α-cristobalite SiO2(101) surface with 4.9 single silanol groups per nm², band of the Hf-O stretch of O bonded to C and Hf (the lower in wavenumber of 2 such; one mode per cell) at the reacting site after the step O-H* + Hf(OEt)4 → O-Hf(OEt)3* + EtOH, computational cell 1.6 nm² in area by r²SCAN+rVV10 (remark: the product may have lower forms) → mean length of the stretching bonds 1.950 Å, Cartesian force constant between the bond's two atoms (along the bond) 19.6 eV/Å², share of the named motion in the band 78 %